Calculated properties

When the reaction Ta(NtBu)(NMe2)3 → C10H26N4Ta* + H* (by C-H scission; Ta(NtBu)(NMe2)3 = (tert-butylimido)tris(dimethylamido)tantalum) at a full inhibitor layer of aniline (bound by aniline → C6H6N* + ½ H2; 2.0 per nm²) on bare W(110) (1.48 nm² cell, gas at 10 Pa) is calculated with transition-state theory on r2SCAN+rVV10 (remark: not checked against measurements; with estimated vibrations), the Arrhenius activation energy at 250 °C, relative to the adsorbed state is 0.29 eV, the log10(A / s⁻¹) for the reaction from the adsorbed state at 250 °C is 9.1, the log10 k_fwd (k_fwd in s⁻¹, adsorbed reactant) at 250 °C is 6.3, the log10 of the reverse rate constant in s⁻¹ at 250 °C is 4.5 and the log10 of the reactive sticking coefficient at 250 °C is -3.5. When the reaction PhSH → SPh* + H* (by S-H scission, on the surface's metal atoms; PhSH = benzenethiol) on clean TiN(100) (surface cell area 1.16 nm², p = 10 Pa) is calculated with transition-state theory on rev-vdW-DF2//r2SCAN+rVV10 (remark: this method missed its lab check on sticking probabilities; a structure isn't fully relaxed; with estimated vibrations), the Arrhenius activation energy at 250 °C, relative to the adsorbed state is 0.28 eV, the log10 k_fwd (k_fwd in s⁻¹, adsorbed reactant) at 250 °C is 9.9, the log10 of the reverse rate constant in s⁻¹ at 250 °C is 4.4 and the log10 of the reactive sticking coefficient at 250 °C is 0.0. We ran transition-state theory on optB88-vdW//r2SCAN+rVV10 on the reaction [C4H9S]* + Ru(tmm)(CO)3 → [C4H9S]Ru(tmm)(CO)2* + CO (Ru(tmm)(CO)3 = tricarbonyl(trimethylenemethane)ruthenium) at a full inhibitor layer of butanethiol (bound by BuSH + OH* → C4H9S* + H2O; 3.8 per nm²) on disordered RuO2 on Ru(0001) with an OH density of 3.8 nm⁻² (ruthenium native-oxide model) (surface cell area 1.57 nm², p = 10 Pa) (remark: not checked against measurements; its electronic state is in doubt; one patch of a glass that a learned potential made; with estimated vibrations) and found that its Arrhenius activation energy at 250 °C, relative to the adsorbed state is 1.78 eV, its log10 k_fwd (k_fwd in s⁻¹, adsorbed reactant) at 250 °C is -4.7, its log10 of the reverse rate constant in s⁻¹ at 250 °C is 11.8 and its log10 of the reactive sticking coefficient at 250 °C is -15.7. We ran transition-state theory on r2SCAN+rVV10 on the reaction O-H* + HfCp2Me2 → O-Hf(C5H5)2Me* + CH4 (HfCp2Me2 = bis(cyclopentadienyl)dimethylhafnium) at a full inhibitor layer of trimethoxy(propyl)silane (bound by Si(nPr)(OMe)3 + H* → SiC5H13O2* + CH4O; 2.5 per nm²) on amorphous HfO2 with 6.7 OH/nm² (surface cell area 1.19 nm², p = 10 Pa) (remark: not checked against measurements; from a constrained structure, not a true saddle; one patch of a glass that a learned potential made; with estimated vibrations) and found that its Arrhenius activation energy at 250 °C, relative to the adsorbed state is 3.62 eV, its log10(A / s⁻¹) for the reaction from the adsorbed state at 250 °C is 11.3, its log10 k_fwd (k_fwd in s⁻¹, adsorbed reactant) at 250 °C is -23.6 and its log10 of the reactive sticking coefficient at 250 °C is -36.1. When the reaction O-H* + MoCl5 → O-MoCl4* + HCl at a full inhibitor layer of acetylacetone (enol) (bound by Hacac + OH* → C5H7O2* + H2O; 3.6 per nm²), less one molecule per cell, on amorphous Al2O3 with 7.2 OH/nm² (surface cell area 1.11 nm², p = 10 Pa) is calculated with transition-state theory on rev-vdW-DF2//r2SCAN+rVV10 (remark: not checked against measurements; from a constrained structure, not a true saddle; one patch of a glass that a learned potential made; the slab has a lower form; the top may be a constrained point on the way into the layer; with estimated vibrations), the Arrhenius activation energy at 400 °C, relative to the adsorbed state is 0.48 eV, the log10 k_fwd (k_fwd in s⁻¹, adsorbed reactant) at 400 °C is 6.7 and the log10 of the reactive sticking coefficient at 400 °C is -6.3. When the reaction [C2H3O2]* + MoCl5 → Cl* + [C2H3O2]MoCl4* at a full inhibitor layer of acetic acid (bound by AcOH + OH* → C2H3O2* + H2O; 3.9 per nm²) on amorphous Ta2O5 with 4.7 OH/nm² (surface cell area 1.27 nm², p = 10 Pa) is calculated with transition-state theory on r2SCAN+rVV10 (remark: not checked against measurements; from a constrained structure, not a true saddle; one patch of a glass that a learned potential made; the slab has a lower form; with estimated vibrations), the Arrhenius activation energy at 400 °C, relative to the adsorbed state is 0.59 eV, the log10(A / s⁻¹) for the reaction from the adsorbed state at 400 °C is 13.2, the log10 k_fwd (k_fwd in s⁻¹, adsorbed reactant) at 400 °C is 8.8 and the log10 of forward reaction events per site per second at 400 °C, disregarding the reverse reaction is 4.1. When the reaction Ge-H* + GeH4 → Ge-GeH3* + H2 on Ge(100)-(2×1), with one H on each dimer atom (1.28 nm² cell, gas at 10 Pa) is calculated with transition-state theory on optB88-vdW//r2SCAN+rVV10 (remark: r2SCAN+rVV10 missed its lab check on sticking probabilities; other bonds change too), the Arrhenius activation energy at 250 °C, relative to the adsorbed state is 1.54 eV, the log10 k_fwd (k_fwd in s⁻¹, adsorbed reactant) at 250 °C is -2.7, the log10 of the reverse rate constant in s⁻¹ at 250 °C is -8.8 and the log10 of the reactive sticking coefficient at 250 °C is -15.2. When the reaction Hf(NMe2)4 → C8H23HfN4* + H* (by C-H scission; Hf(NMe2)4 = tetrakis(dimethylamido)hafnium) at a full inhibitor layer of HCOOH (bound by HCOOH → CHO2* + ½ H2; 6.7 per nm²) on clean Cu(111) surface (surface cell area 1.48 nm², p = 10 Pa) is calculated with transition-state theory on rev-vdW-DF2//r2SCAN+rVV10 (remark: not checked against measurements; an unconfirmed saddle; the inhibitors move aside, over an unknown barrier; with estimated vibrations), the Arrhenius activation energy at 250 °C, relative to the adsorbed state is 0.56 eV, the log10 k_fwd (k_fwd in s⁻¹, adsorbed reactant) at 250 °C is 7.7, the log10 of the reverse rate constant in s⁻¹ at 250 °C is 5.1 and the log10 of the reactive sticking coefficient at 250 °C is -7.8. We ran transition-state theory on r2SCAN+rVV10 on the reaction O-H* + Ru(tmm)(CO)3 → O-Ru(CO)3(tmm·H)* (Ru(tmm)(CO)3 = tricarbonyl(trimethylenemethane)ruthenium) on amorphous Si2N2O (1.7 NH2/nm², 3.4 OH/nm², 3.4 NH/nm²) (surface cell area 1.18 nm², p = 10 Pa) (remark: this method missed its lab check on sticking probabilities; its edge-sharing tetrahedra may be unusually reactive; one patch of a glass that a learned potential made; the slab has a lower form) and found that its Arrhenius activation energy at 250 °C, relative to the adsorbed state is 0.99 eV, its log10(A / s⁻¹) for the reaction from the adsorbed state at 250 °C is 12.5, its log10 k_fwd (k_fwd in s⁻¹, adsorbed reactant) at 250 °C is 3.0, its log10 of the reverse rate constant in s⁻¹ at 250 °C is 5.3 and its log10 of forward reaction events per site per second at 250 °C, disregarding the reverse reaction is -4.1. We ran transition-state theory on optB88-vdW//r2SCAN+rVV10 on the reaction O-H* + Hf(MeCp)2Me(OMe) → O-Hf(MeCp)2(OMe)* + CH4 (Hf(MeCp)2Me(OMe) = methoxo(methyl)bis(methylcyclopentadienyl)hafnium) at a full inhibitor layer of acetic acid (bound by AcOH + OH* → C2H3O2* + H2O; 3.4 per nm²) on amorphous SiO2 with 4.1 OH/nm² (surface cell area 1.45 nm², p = 10 Pa) (remark: not checked against measurements; one patch of a glass that a learned potential made; the slab has a lower form; with estimated vibrations) and found that its Arrhenius activation energy at 250 °C, relative to the adsorbed state is 1.64 eV, its log10 k_fwd (k_fwd in s⁻¹, adsorbed reactant) at 250 °C is -4.4 and its log10 of the reactive sticking coefficient at 250 °C is -13.3. We ran transition-state theory on r2SCAN+rVV10 on the reaction AlMe3 → AlMe2* + Me* (AlMe3 = trimethylaluminium) at a full inhibitor layer of acetic acid (bound by AcOH → C2H3O2* + ½ H2; 7.6 per nm²), less one molecule per cell, on clean Ru(0001) surface (surface cell area 1.57 nm², p = 10 Pa) (remark: not checked against measurements; from a constrained structure, not a true saddle; the top may be a constrained point on the way into the layer; with estimated vibrations) and found that its Arrhenius activation energy at 250 °C, relative to the adsorbed state is 0.20 eV, its log10(A / s⁻¹) for the reaction from the adsorbed state at 250 °C is 13.1, its log10 k_fwd (k_fwd in s⁻¹, adsorbed reactant) at 250 °C is 11.2, its log10 of the reverse rate constant in s⁻¹ at 250 °C is 1.9 and its log10 of forward reaction events per site per second at 250 °C, disregarding the reverse reaction is 3.9. When the reaction MoCl5 → MoCl4* + Cl* at a full inhibitor layer of acetic acid (bound by AcOH → C2H3O2* + H*; 3.2 per nm²) on bare (001) face of TiSi2 in the C54 structure (Strukturbericht notation) (surface cell area 1.57 nm², p = 10 Pa) is calculated with transition-state theory on r2SCAN+rVV10 (remark: not checked against measurements; an unconfirmed saddle; the slab has a lower form; with estimated vibrations), the Arrhenius activation energy at 400 °C, relative to the adsorbed state is 0.25 eV, the log10(A / s⁻¹) for the reaction from the adsorbed state at 400 °C is 13.2, the log10 k_fwd (k_fwd in s⁻¹, adsorbed reactant) at 400 °C is 11.3 and the log10 of the reactive sticking coefficient at 400 °C is 0.0.